Simulation summary

Compound, Symmetry, Theory, Result
Hf3Ru3Ge2Si, P-62m, r²SCAN, ρλ along the worst axis 54.8 ×10⁻¹⁶ Ω m²
hexagonal Zr3Pd2CuAl3 intermetallic, P-62m, r²SCAN, ρλ along the worst axis 38.4 ×10⁻¹⁶ Ω m²
monoclinic Ba3Zn2Bi4 intermetallic, C2/m, r2SCAN+rVV10, ρλ along the worst axis 78.6 ×10⁻¹⁶ Ω m²
rhombohedral La2Mg2Ni15 intermetallic, R-3m, r²SCAN, ρλ along the worst axis 18.7 ×10⁻¹⁶ Ω m²; current spin polarization 53 %
Ti8MoSb2, Immm, r²SCAN, ρλ along the worst axis 60.6 ×10⁻¹⁶ Ω m²
trigonal BaCaMg2Ga2 intermetallic, P-3m1, r²SCAN, ρλ along the worst axis 28.8 ×10⁻¹⁶ Ω m²
Ta2CrMn8Al, Cm, r²SCAN, ρλ along the worst axis 86.5 ×10⁻¹⁶ Ω m²
monoclinic Sc4CSeS2, P2/m, r²SCAN, ρλ along the worst axis 32.0 ×10⁻¹⁶ Ω m²
hexagonal Ti4AuC2S, P-6m2, r²SCAN, ρλ along the worst axis 24.2 ×10⁻¹⁶ Ω m²; current spin polarization 9 %
orthorhombic Ba6RhPt intermetallic, Amm2, r2SCAN+rVV10, ρλ along the worst axis 59.5 ×10⁻¹⁶ Ω m²; current spin polarization 2 %
hexagonal Y3Mg3Rh2Ir intermetallic, P-62m, r²SCAN, ρλ along the worst axis 22.5 ×10⁻¹⁶ Ω m²
monoclinic Sr3Pa2PuAs6 (strontium protactinium plutonium arsenide), C2/m, r2SCAN+rVV10, ρλ along the worst axis 116 ×10⁻¹⁶ Ω m²; current spin polarization 65 %